DFT results

Crystal, Space group, Case, Method, ΔEf [eV]
silica, P1̄, "neutral Oᵢ center, O-rich limit, 36-atom supercell", DFT (PBEsol), 1.96